Calculated properties

pristine (100) surface of TiN, reaction [C4H10N]* + MoCl5 → Cl* + [C4H10N]MoCl4* at a full inhibitor layer of butylamine (bound by BuNH2 → C4H10N* + ½ H2; 5.6 per nm²), less one molecule per cell,, lateral cell area 1.78 nm², under 10 Pa of gas by transition-state theory on optB88-vdW//r2SCAN+rVV10 (remark: not checked against measurements; from a constrained structure, not a true saddle; no saddle was found; with estimated vibrations) => log10 of the forward turnover frequency in s⁻¹ at 400 °C, neglecting the reverse reaction 4.1
clean (0001) surface of cobalt, reaction Ru(tmm)(CO)3 → Ru(tmm)(CO)2* + CO* (Ru(tmm)(CO)3 = tricarbonyl(trimethylenemethane)ruthenium) at a full inhibitor layer of trimethoxy(propyl)silane (bound by Si(nPr)(OMe)3 → SiC6H15O3* + ½ H2; 1.4 per nm²), lateral cell area 1.47 nm², under 10 Pa of gas by transition-state theory on r2SCAN+rVV10 (remark: not checked against measurements; from a constrained structure, not a true saddle; the inhibitors move aside, over an unknown barrier; with estimated vibrations) => log10 of the forward turnover frequency in s⁻¹ at 250 °C, neglecting the reverse reaction 4.2
clean (111) surface of copper, reaction C12H28NSi* → CH2* + C11H26NSi* at a full inhibitor layer of (dimethylamino)dimethyl(octyl)silane (bound by SiMe2(nOct)(NMe2) → SiC12H28N* + ½ H2; 1.3 per nm²), surface cell area 1.48 nm² by transition-state theory on optB88-vdW//r2SCAN+rVV10 (remark: r2SCAN+rVV10 missed its lab check on layers' densities and losses; counts from a higher form of the layer; no saddle was found; with estimated vibrations) => log10 of the forward turnover frequency in s⁻¹ at 250 °C, neglecting the reverse reaction -2.3
bare Ru(0001), reaction SiC2H5Cl2* → SiCH3Cl* + CH2* + Cl* at a full inhibitor layer of dichlorodimethylsilane (bound by SiMe2Cl2 → SiC2H5Cl2* + ½ H2; 2.5 per nm²), 1.57 nm² cell by transition-state theory on r2SCAN+rVV10 (remark: this method missed its lab check on layers' densities and losses; for a layer that isn't crowded; no saddle was found; some of the layer's molecules broke further as it was packed; with estimated vibrations) => log10 of the forward turnover frequency in s⁻¹ at 250 °C, neglecting the reverse reaction 13.0
model Ru native oxide: disordered RuO2 overlayer on Ru(0001), 3.8 OH per nm², reaction AlMe3 → AlMe2* + Me* (AlMe3 = trimethylaluminium), lateral cell area 1.57 nm², under 10 Pa of gas by transition-state theory on optB88-vdW//r2SCAN+rVV10 (remark: r2SCAN+rVV10 missed its lab check on sticking probabilities; a lower, reacted state exists; includes a change of the surface's moments; includes a rearrangement of the surface; its electronic state is in doubt; no saddle was found; one patch of a glass that a learned potential made) => log10 of the forward turnover frequency in s⁻¹ at 250 °C, neglecting the reverse reaction 4.4
W(110)-(2×1)-O (0.5 ML, threefold hollow sites), reaction MoCl5 → MoCl4* + Cl* at a full inhibitor layer of (dimethylamino)trimethylsilane (bound by SiMe3(NMe2) → SiC3H9* + C2H6N*; 1.2 per nm²), lateral cell area 1.70 nm², under 10 Pa of gas by transition-state theory on rev-vdW-DF2//r2SCAN+rVV10 (remark: not checked against measurements; with estimated vibrations) => log10 of the forward turnover frequency in s⁻¹ at 400 °C, neglecting the reverse reaction 4.1
Mo native oxide, modeled as a-MoO3 with 4.1 OH/nm², reaction [C2H5O]* + HfCl4 → Cl* + [C2H5O]HfCl3 at a full inhibitor layer of ethanol (bound by EtOH + OH* → C2H5O* + H2O; 3.4 per nm²), less one molecule per cell,, lateral cell area 1.46 nm², under 10 Pa of gas by transition-state theory on rev-vdW-DF2//r2SCAN+rVV10 (remark: not checked against measurements; no saddle was found; one patch of a glass that a learned potential made; the products lie above the transition state; with estimated vibrations) => log10 of the forward turnover frequency in s⁻¹ at 250 °C, neglecting the reverse reaction 4.1
amorphous HfO2 with 6.7 OH/nm², reaction HfCl4 → HfCl3* + Cl* at a full inhibitor layer of 1,3-dimethylimidazol-2-ylidene (bound by IMe + H* → C5H9N2*; 0.8 per nm²), lateral cell area 1.19 nm², under 10 Pa of gas by transition-state theory on r2SCAN+rVV10 (remark: not checked against measurements; from a constrained structure, not a true saddle; no saddle was found; one patch of a glass that a learned potential made; with estimated vibrations) => log10 of the forward turnover frequency in s⁻¹ at 250 °C, neglecting the reverse reaction 4.1
bare cubic TaN(100), distorted, reaction MoCl5 → MoCl4* + Cl* at a full inhibitor layer of pyridine (bound by pyridine → C5H4N* + ½ H2; 5.2 per nm²), less one molecule per cell,, 1.54 nm² cell, gas at 10 Pa by transition-state theory on optB88-vdW//r2SCAN+rVV10 (remark: not checked against measurements; each molecule is taken to wait as the bound ion; from a constrained structure, not a true saddle; its electronic state is in doubt; the adsorbed precursor is ionized, so this holds only at about one per cell; the ideal slab's distortion is peculiar to this cell; the top may be a constrained point on the way into the layer; with estimated vibrations) => log10 of the forward turnover frequency in s⁻¹ at 400 °C, neglecting the reverse reaction 4.1
Ru(EtCp)(NC4H4)-exposed amorphous SiO2 (4.1 OH·nm⁻²) carrying O-Ru(EtCp)* from reaction with O-H*, with pyrrole released, reaction Ru(EtCp)* + H2 → RuH(EtCp)* + H* (with that H on an atom that held the fragment), lateral cell area 1.45 nm², under 10 Pa of gas by transition-state theory on ωB97M-V//r2SCAN+rVV10 (remark: not checked against measurements; no saddle was found; one patch of a glass that a learned potential made; the precursor's own reaction is doubtful; the slab has a lower form) => log10 of the forward turnover frequency in s⁻¹ at 250 °C, neglecting the reverse reaction -3.2